DFT results

formula & system & theory & remark & result \\
\hline
*CCNH2 → *CCNH + *H on the Ni/Si-terminated NiSi(111) facet & - & rev-vdW-DF2 & this method missed its lab check & activation barrier from the adsorbed reactant 1.05 eV \\
Cl loss from cyclic CH(SiCl)CHCHCHCH* to cyclic CH(Si)CHCHCHCH* and adsorbed Cl on Si-terminated NiSi2(111) & - & RPBE//rev-vdW-DF2 & - & activation barrier from the adsorbed reactant 0.57 eV \\
elementary step Mo(CH3NCH2)* → Mo* + CH3NCH2* on the Si-terminated Mo3Si(110) slab & - & RPBE//rev-vdW-DF2 & - & activation barrier from the adsorbed reactant 1.16 eV \\
reaction Mo(CH2CHCH2)Cp(CO)2* → Mo(CH2CHCH2)Cp(CO)* + CO* on Mo(110) precovered with 1.1 (Cp) per nm² & surface cell area 1.75 nm² & rev-vdW-DF2 & this method missed its lab check on clean surfaces' barriers; it may split as it lands & activation barrier from the adsorbed reactant 0.31 eV \\
BH2N(C(CH3)(NCH(CH3)2))(CH(CH3)2)* → BHN(C(CH3)(NCH(CH3)2))(CH(CH3)2)* + H* on Cu(111) & - & rev-vdW-DF2 & this method missed its lab check & activation barrier from the adsorbed reactant 0.64 eV; energy of the transition state relative to the gas-phase reactant -0.42 eV \\
RuOF(a) → RuF(a) + O(a) on the Ru(0001) surface with a preadsorbed oxygen density of 3.9 atoms/nm² & surface cell area 1.02 nm² & rev-vdW-DF2 & this method missed its lab check on clean surfaces' barriers & activation barrier from the adsorbed reactant 0.33 eV; reverse activation barrier from the separately adsorbed products 0.55 eV; energy of the transition state less that on the clean surface, both relative to the gas 0.73 eV \\
the reaction Ti(CH2)(CH3)* → Ti(CH3)* + CH2* on Si-terminated TiSi(210) (axes b < c < a) & - & r2SCAN+rVV10//rev-vdW-DF2 & the same calculation in rev-vdW-DF2 missed its lab check & activation barrier from the adsorbed reactant 0.83 eV \\
elementary step Co(NO)* + * → Co* + NO* on Co(0001) & - & r2SCAN+rVV10//rev-vdW-DF2 & the same calculation in rev-vdW-DF2 missed its lab check; a ligand is bound by another atom than usual & activation barrier from the adsorbed reactant 0.10 eV \\
*CH2NH2 → *CHNH2 + *H on TaSi2(10-12) (Si-terminated) & - & optB88-vdW//rev-vdW-DF2 & the same calculation in rev-vdW-DF2 missed its lab check & activation barrier from the adsorbed reactant 1.33 eV \\
reaction SiHI* → SiH* + I* on Si-terminated ZrSi2(021) (axes c < a < b) & - & optB88-vdW//rev-vdW-DF2 & the same calculation in rev-vdW-DF2 missed its lab check & activation barrier from the adsorbed reactant 0.18 eV \\
scission of CH3CHCH* into CH3CCH* and H* on the (100) face of the δ phase of Ni2Si terminated by Ni (axes b < a < c) & - & RPBE//rev-vdW-DF2 & - & activation barrier from the adsorbed reactant 1.20 eV \\
the reaction Ta(NH)I* → Ta(NH)* + I* on N-terminated ε-TaN(10-11) & - & rev-vdW-DF2 & this method missed its lab check & activation barrier from the adsorbed reactant 0.24 eV \\
BHF(a) → BH(a) + F(a) on the Rh(211) facet & - & r2SCAN+rVV10//rev-vdW-DF2 & the same calculation in rev-vdW-DF2 missed its lab check; a lower path, on which other bonds change too, may exist; the slab's lower magnetic state isn't used & activation barrier from the adsorbed reactant 0.81 eV \\
the reaction SiCl3OC(CH3)(CHC(CH3)(O))* → SiCl2OC(CH3)(CHC(CH3)(O))* + Cl* on Si-terminated MnP-type RhSi(011) (axes b < a < c) & - & r2SCAN+rVV10//rev-vdW-DF2 & the same calculation in rev-vdW-DF2 missed its lab check; a lower, chelated state may have been missed & activation barrier from the adsorbed reactant 0.94 eV \\
reaction N2* → 2 N* on Si/Ti-terminated C54-TiSi2(131) (axes a < b < c) & - & RPBE//rev-vdW-DF2 & - & activation barrier from the adsorbed reactant 0.86 eV; energy of the transition state relative to the gas-phase reactant 0.72 eV \\
CCCCC(a) → CCC(a) + C2(a) at the Al-terminated Al3Ta(110) surface & - & RPBE//rev-vdW-DF2 & - & activation barrier from the adsorbed reactant 1.10 eV \\